| crystal | system | method | remark | result |
|---|---|---|---|---|
| hydroxylated (101) face of α-cristobalite SiO$_2$ with 4.9 OH nm⁻² present as single silanols | band of the O-H stretch of weakly hydrogen-bonded OH bonded to Si (the higher in wavenumber of 2 such; one mode per cell) at the reacting site before the step Hf-O-H* + TiCl4 → Hf-O-TiCl3* + HCl (earlier: HfCl4 binds at O-H and loses Cl as HCl, then H2O replaces the grafted group's Cl with OH, releasing HCl (three times)), A$_{cell}$ = 1.6 nm² | r2SCAN+rVV10 | not checked against measurements | per-cell infrared absorption intensity for light polarized normal to the surface 3.5 km/mol |
| bare Si(001)-2×1 | band of the rock of CH3 bonded to Si (mixed with the wag of SiH2 bonded to C and Ge; 2 modes per cell) at the reacting site after the step SiH3CH3(g) → SiH2CH3* + H* (at the two atoms of one dimer (bare Si and bare Ge)), A$_{cell}$ = 2.4 nm² | PBEsol | not checked against measurements; the product may have lower forms | per-cell infrared absorption intensity for light polarized normal to the surface 100 km/mol |
| a-InGaZnO$_4$ (6.9 OH/nm²) | band of the bend of OH bonded to two Zn (the higher in wavenumber of 2 such; one mode per cell) at the reacting site after the step O-H* + O-AlMe2* → (O)2AlMe* + CH4 (earlier: AlMe3 monomer binds at O-H and loses Me as CH4), A$_{cell}$ = 1.2 nm² | PBEsol | not checked against measurements; one small patch, and a learned potential made the glass; another conformer than in r2SCAN+rVV10; the product may have lower forms | per-cell infrared absorption intensity for light polarized normal to the surface 1.7 km/mol |
| hydroxylated m-ZrO$_2$(001) surface at a bridging OH coverage of 7.5 nm⁻² | band of the O-H stretch of OH bonded to Hf and two Zr (one mode per cell) at the reacting site after the step O-H* + HfCl4 → O-HfCl3* + HCl, A$_{cell}$ = 1.1 nm² | PBEsol | not checked against measurements; the product may have lower forms | per-cell infrared absorption intensity for light polarized normal to the surface 0.0 km/mol |
| (-111) facet of monoclinic HfO$_2$ hydroxylated to 2.3 terminal and 2.3 bridging OH sites per nm² | band of the Mo-O stretch of O bonded to Mo (one mode per cell) at the reacting site before the step O-MoF5* + H2O → O-MoF4(OH)* + HF (earlier: MoF6 binds at O-H and loses F as HF), A$_{cell}$ = 1.3 nm² | PBEsol | not checked against measurements; other bonds also changed, which the equation doesn't show; rough, from few k-points | infrared intensity per cell, sum of the two in-plane polarizations 170 km/mol |
| β-Si3N4(0001) with 6.0 NH2 and 6.0 NH per nm² | band of the antisymmetric Si-N stretch of N bonded to two C and Si (mixed with the symmetric N-C stretch of CH3 bonded to N; one mode per cell) at the reacting site after the step N-H* + SiMe2(NMe2)2 → N-SiMe(NMe2)2* + CH4, 1.5 nm² cell | r2SCAN+rVV10 | not checked against measurements; the product may have lower forms | per-cell infrared absorption intensity for light polarized normal to the surface 0.4 km/mol |
| bare Ru(0001) surface | band of the rock of CH3 bonded to Ru and Si (mixed with the rock of CH3 bonded to Si; the highest in wavenumber of 3 such; one mode per cell) at the reacting site before the step SiMe3* → SiMe2* + Me* (earlier: SiMe3(NMe2) dissociates at its bond to NMe2), A$_{cell}$ = 1.0 nm² | r2SCAN+rVV10 | not checked against measurements | per-cell infrared absorption intensity for light polarized normal to the surface 34 km/mol |
| clean InAs(110) slab | band of the C-H stretch of CH3 bonded to N (the higher in wavenumber of 2 such; 2 modes per cell) at the reacting site after the step SiMe3(NMe2) → SiMe3* + NMe2*, A$_{cell}$ = 1.6 nm² | r2SCAN+rVV10 | not checked against measurements; the product may have lower forms | per-cell infrared absorption intensity for light polarized normal to the surface 87 km/mol |
| clean MgO(100) slab | band of the Mg-N stretch of N bonded to two C and Mg (mixed with the skeletal bend at N bonded to two C and Mg; motion of the slab's own bonds; one mode per cell) at the reacting site after the step SiMe3(NMe2) → SiMe3* + NMe2*, A$_{cell}$ = 1.4 nm² | HSE06-D3(BJ) | not checked against measurements; the product may have lower forms; less sure, as it couples to atoms that were held | per-cell infrared absorption intensity for light polarized normal to the surface 48 km/mol |
| bare Ge(100), with buckled dimers (p(2×2)) | band of the antisymmetric C-H stretch of CH3 bonded to N (2 modes per cell) at the reacting site after the step SiMe3(NMe2) → SiMe3* + NMe2*, 1.3 nm² cell | PBEsol | not checked against measurements; the product may have lower forms | per-cell infrared absorption intensity for light polarized normal to the surface 7.3 km/mol |
| (10-10) face of AlN whose topmost Al atoms each carry one NH$_2$ and whose topmost N atoms each carry one H | band of the Al-N stretch of NH bonded to Al and Hf (mixed with the Hf-N stretch of NH bonded to Al and Hf; wag of NH2 bonded to Al and Hf; one mode per cell) at the reacting site after the step N-H* + HfCl4 → N-HfCl3* + HCl, A$_{cell}$ = 0.9 nm² | r2SCAN+rVV10 | not checked against measurements; noisy force constants; the product may have lower forms | per-cell infrared absorption intensity for light polarized normal to the surface 36 km/mol |
| bare Rh(111) surface | band of the symmetric Rh-Al stretch of Al bonded to two C and three Rh (mixed with the motion of the slab's own bonds; one mode per cell) at the reacting site before the step Cl* + AlMe2* → AlMe2Cl (earlier: AlMe2Cl monomer dissociates at its bond to Cl), A$_{cell}$ = 1.0 nm² | r2SCAN+rVV10 | not checked against measurements | per-cell infrared absorption intensity for light polarized normal to the surface 3.2 km/mol |
| bare Ir(111) surface | band of the skeletal bend at CH bonded to two C and Ru (the lower in wavenumber of 2 such; 3 modes per cell) at the reacting site after the step Ru(EtCp)2 → C14H17Ru* + H* (Ru(EtCp)2 dissociates at a C-H bond of an ethyl's CH3), A$_{cell}$ = 1.0 nm² | r2SCAN+rVV10 | not checked against measurements; the product may have lower forms | per-cell infrared absorption intensity for light polarized normal to the surface 8.0 km/mol |
| α-Al$_2$O$_3$(0001) (hydroxylated, bridging OH: 15.3 nm⁻²) | band of the bend of OH bonded to two Al (the highest in wavenumber of 4 such; one mode per cell) at the reacting site after the step O-H* + Si(nPr)Cl3 → O-Si(nPr)Cl2* + HCl, A$_{cell}$ = 1.4 nm² | rev-vdW-DF2 | not checked against measurements; the product may have lower forms | per-cell infrared absorption intensity for light polarized normal to the surface 2.5 km/mol |
| bare Mo(110) surface | band of the skeletal bend at CH bonded to two C and three Mo (the highest in wavenumber of 5 such; one mode per cell) at the reacting site after the step Pt(MeCp)Me3 → Pt(MeCp)Me2* + Me*, A$_{cell}$ = 1.1 nm² | rev-vdW-DF2 | not checked against measurements; other bonds also changed, which the equation doesn't show; the product may have lower forms | per-cell infrared absorption intensity for light polarized normal to the surface 0.3 km/mol |
| bare W(110) surface | band of the Hf-Cl stretch of Cl bonded to Hf and W (one mode per cell) at the reacting site after the step HfCl4 → HfCl3* + Cl*, A$_{cell}$ = 1.1 nm² | rev-vdW-DF2 | not checked against measurements; the product may have lower forms | per-cell infrared absorption intensity for light polarized normal to the surface 2.3 km/mol |